Computed values

strontium osmium hydride Sr2OsH6 (#225); r2SCAN+rVV10; Brillouin figure (n⁷p²/ρv)_max 86.0 10⁻⁹ m² s/kg; mean refractive index change per unit pressure 7.22 10⁻³ per GPa; max. stress optical coefficient (SOC) 5.11 per TPa; max. AOFM for longitudinal acoustic waves 3.48 10⁻¹⁵ s³/kg
half-Heusler ZrPtSn; r2SCAN+rVV10; Brillouin figure (n⁷p²/ρv)_max 186 10⁻⁹ m² s/kg; mean refractive index change per unit pressure -9.24 10⁻³ per GPa; max. stress optical coefficient (SOC) 25.29 per TPa; max. AOFM for longitudinal acoustic waves 50.64 10⁻¹⁵ s³/kg
YBi2O4I (#123); r2SCAN+rVV10; Brillouin figure (n⁷p²/ρv)_max 592 10⁻⁹ m² s/kg; mean refractive index change per unit pressure 9.10 10⁻³ per GPa; max. stress optical coefficient (SOC) 17.86 per TPa; max. AOFM for longitudinal acoustic waves 21.22 10⁻¹⁵ s³/kg
Rb2MgSiSe4 (#70); r2SCAN+rVV10; Brillouin figure (n⁷p²/ρv)_max 659 10⁻⁹ m² s/kg; mean refractive index change per unit pressure 49.07 10⁻³ per GPa; max. stress optical coefficient (SOC) 16.58 per TPa; max. AOFM for longitudinal acoustic waves 66.79 10⁻¹⁵ s³/kg
barium hexafluoroplumbate(IV) (BaPbF6) (#148); r2SCAN+rVV10; Brillouin figure (n⁷p²/ρv)_max 68.9 10⁻⁹ m² s/kg; mean refractive index change per unit pressure 9.08 10⁻³ per GPa; max. stress optical coefficient (SOC) 3.5 per TPa; max. AOFM for longitudinal acoustic waves 3.77 10⁻¹⁵ s³/kg
CaPb2TeO6 (#148); r2SCAN+rVV10; Brillouin figure (n⁷p²/ρv)_max 98.6 10⁻⁹ m² s/kg; mean refractive index change per unit pressure 4.43 10⁻³ per GPa; max. stress optical coefficient (SOC) 14.7 per TPa; max. AOFM for longitudinal acoustic waves 6.66 10⁻¹⁵ s³/kg
rock-salt rubidium fluoride; r²SCAN; Brillouin figure (n⁷p²/ρv)_max 49.8 10⁻⁹ m² s/kg; mean refractive index change per unit pressure 9.55 10⁻³ per GPa; max. stress optical coefficient (SOC) 3.72 per TPa; max. AOFM for longitudinal acoustic waves 2.94 10⁻¹⁵ s³/kg
rubidium thallium oxide RbTlO (#12); r2SCAN+rVV10; Brillouin figure (n⁷p²/ρv)_max 329.2 10⁻⁹ m² s/kg; mean refractive index change per unit pressure 21.29 10⁻³ per GPa; max. stress optical coefficient (SOC) 23.8 per TPa; max. AOFM for longitudinal acoustic waves 29.29 10⁻¹⁵ s³/kg